A surface Al atom (bonded to 4 O; 2.4 Å below the adsorbate-free surface's top heavy atom) beside intact adsorbed AlCl3 on bare a-Al2O3 surface (adsorbed at a surface density of 0.90 × 10¹⁴ per cm²) was studied in HSE06 ΔSCF on r2SCAN+rVV10 geometries (remark: its lab check passed, but had no case like this; one small patch, and a learned potential made the glass; partly dissociated, with a bond stretched by over 18%; its calibration, in a metal, may not carry over; a bond of the surface opens), where its binding energy Eb of the aluminum 2p3/2 level with respect to the vacuum level of the surface without adsorbates (calibrated to one measured line) equals 80.58 eV. A surface Al atom (bonded to 3 N, and to C of the adsorbate; 0.1 Å above the adsorbate-free surface's top heavy atom) beside reacted AlMe2(OiPr) (split into C4H10AlO (on Al and N) and CH3 (on Al)) on bare AlN(10-10) (coverage 0.59 per nm²) was studied in HSE06 ΔSCF on r2SCAN+rVV10 geometries (remark: its lab check passed, but had no case like this; its calibration, in a metal, may not carry over; other products may be lower), where its binding energy Eb of the aluminum 2p3/2 level with respect to the vacuum level of the surface without adsorbates (calibrated to one measured line) equals 77.35 eV.